At the r2SCAN meta-GGA level, AuZr2 (I4/mmm, tetragonal) shows a lowest Γ-point phonon frequency excluding acoustic modes (imaginary reported as negative) of 88.73 1/cm. According to DFT (PBE), LaScAl2O6 (I-42m, tetragonal) has a lowest Γ-point phonon frequency excluding acoustic modes (imaginary reported as negative) of -208.0 1/cm. At the Stillinger-Weber (force field) level, a nanosheet of WS2 (uniaxial strain of +0.5% in the sheet plane, transverse to the shortest primitive vector) shows a lowest Γ-point phonon frequency excluding acoustic modes (imaginary reported as negative) of 276.6 1/cm. At the DFT (PBEsol) level, Ga2Al2Sb3As (Fmm2, orthorhombic) shows a lowest Γ-point phonon frequency excluding acoustic modes (imaginary reported as negative) of 59.82 1/cm. According to MACE-MPA-0 (machine-learned potential), cubic BaTiO3 (Pm-3m) (-1.5% biaxial strain in the (001) plane) has a lowest Γ-point phonon frequency excluding acoustic modes (imaginary reported as negative) of -250.9 1/cm. At the PET-MAD-S 1.6 (machine-learned potential) level, Al3As2Sb (I-4m2, tetragonal) shows a lowest Γ-point phonon frequency excluding acoustic modes (imaginary reported as negative) of 75.27 1/cm. According to DFT (PBEsol), NbSiAs (P4/nmm, tetragonal) has a lowest Γ-point phonon frequency excluding acoustic modes (imaginary reported as negative) of 103.8 1/cm. At the DFT (PBE) level, TiMoCoAl (Pmmm, orthorhombic) (biaxially strained by +1.5% in the (010) plane) shows a lowest Γ-point phonon frequency excluding acoustic modes (imaginary reported as negative) of 113.3 1/cm. According to DFT (PBE), zinc-blende BP (F-43m) (-1% uniaxial strain along [110]) has a lowest Γ-point phonon frequency excluding acoustic modes (imaginary reported as negative) of 800.5 1/cm. According to MACE-MPA-0 (machine-learned potential), SrPbBi4O8 (Amm2, orthorhombic) has a lowest Γ-point phonon frequency excluding acoustic modes (imaginary reported as negative) of -66.01 1/cm. At the PET-MAD-S 1.6 (machine-learned potential) level, Li3Cd (Fm-3m, cubic) (using the Li3Pt cell parameters) shows a lowest Γ-point phonon frequency excluding acoustic modes (imaginary reported as negative) of 276.3 1/cm. According to PET-MAD-S 1.6 (machine-learned potential), SiSn (P63mc) has a lowest Γ-point phonon frequency excluding acoustic modes (imaginary reported as negative) of 53.71 1/cm. At the DFT (PBE) level, HfZrO4 (P-4m2) shows a lowest Γ-point phonon frequency excluding acoustic modes (imaginary reported as negative) of 42.73 1/cm. At the r2SCAN meta-GGA level, KNbO3 (P4mm) (-2.4% biaxial strain in the (001) plane) (remark: doubtful: it relaxed to a cell whose proportions differ from the given one's by over 8%) shows a lowest Γ-point phonon frequency excluding acoustic modes (imaginary reported as negative) of 146.7 1/cm, an average ε∞ of 4.676, a long-wavelength index of refraction (isotropic average) of 2.162 and a refractive index difference ne − no of -0.265. In experiments on unstrained KNbO3 (Amm2), the electronic permittivity is 4.69 and the refractive index is 2.2 (single crystal, at 633 nm). In experiments on unstrained KNbO3 (orthorhombic, Amm2), the size of the birefringence is 0.1789 (single crystal, at 532 nm). At the MACE-MPA-0 (machine-learned potential) level, Mn2ZrPbO6 (R3, rhombohedral) shows a lowest Γ-point phonon frequency excluding acoustic modes (imaginary reported as negative) of 82.54 1/cm. According to PET-MAD-S 1.6 (machine-learned potential), HfTi2NbN4 (P4mm) has a lowest Γ-point phonon frequency excluding acoustic modes (imaginary reported as negative) of 85.42 1/cm. According to rigid-ion Morse (force field), SnSi3O8 (C2, monoclinic) has a lowest Γ-point phonon frequency excluding acoustic modes (imaginary reported as negative) of 87.31 1/cm. At the WC level, MgGa2P2 (R-3m, rhombohedral) (using the MgGa2As2 cell parameters) shows a lowest Γ-point phonon frequency excluding acoustic modes (imaginary reported as negative) of 79.31 1/cm. At the PET-OMat-S (machine-learned potential) level, GaAl2P2N (Imm2, orthorhombic) shows a lowest Γ-point phonon frequency excluding acoustic modes (imaginary reported as negative) of 110.7 1/cm. At the r2SCAN meta-GGA level, Mg3ZnO4 (Pm-3m) (+0.75% shear strain between [001] and [110]) shows a lowest Γ-point phonon frequency excluding acoustic modes (imaginary reported as negative) of 190.4 1/cm, an average ε∞ of 3.434 and a long-wavelength index of refraction (isotropic average) of 1.853. At the SevenNet-0 (machine-learned potential) level, CaHgOS (P63mc, hexagonal) shows a lowest Γ-point phonon frequency excluding acoustic modes (imaginary reported as negative) of 27.62 1/cm. At the PET-OMat-S (machine-learned potential) level, CdHg4ZnS6 (Cm) shows a lowest Γ-point phonon frequency excluding acoustic modes (imaginary reported as negative) of 26.35 1/cm. According to PET-MAD-S 1.6 (machine-learned potential), GaAlN2 (R3m) (+3% biaxial strain in the (0001) plane, other dimensions held) has a lowest Γ-point phonon frequency excluding acoustic modes (imaginary reported as negative) of 189.9 1/cm. According to PET-OMAD-S (machine-learned potential), TiWCN (R3m, rhombohedral) has a lowest Γ-point phonon frequency excluding acoustic modes (imaginary reported as negative) of 193.8 1/cm. According to GFN1-xTB (tight binding), B4AlNAs4 (R3m) has a lowest Γ-point phonon frequency excluding acoustic modes (imaginary reported as negative) of 74.94 1/cm. At the PET-OMAD-S (machine-learned potential) level, GeSi7C8 (P3m1, trigonal) shows a lowest Γ-point phonon frequency excluding acoustic modes (imaginary reported as negative) of 92.93 1/cm. At the SevenNet-l3i5 (machine-learned potential) level, CuSnAlAs2 (Pmmm, orthorhombic) shows a lowest Γ-point phonon frequency excluding acoustic modes (imaginary reported as negative) of -55.01 1/cm. At the DFT (PBE) level, hexagonal CdSe (uniaxial [0001] strain of +2%, laterally clamped) shows a lowest Γ-point phonon frequency excluding acoustic modes (imaginary reported as negative) of 36.44 1/cm. At the DFT (PBEsol) level, wurtzite GaAs (P63mc, hexagonal) shows a lowest Γ-point phonon frequency excluding acoustic modes (imaginary reported as negative) of 56.75 1/cm. According to PET-OMat-S (machine-learned potential), GaAlSb2 (P-4m2) (+3% uniaxial strain along [110]) has a lowest Γ-point phonon frequency excluding acoustic modes (imaginary reported as negative) of 55.39 1/cm. At the r2SCAN meta-GGA level, wurtzite SiC (-0.5% uniaxial strain parallel to [0001]) shows a lowest Γ-point phonon frequency excluding acoustic modes (imaginary reported as negative) of 271.2 1/cm. According to DFT (PBE), Cs2SnBr6 (Fm-3m, cubic) has a lowest Γ-point phonon frequency excluding acoustic modes (imaginary reported as negative) of 20.39 1/cm.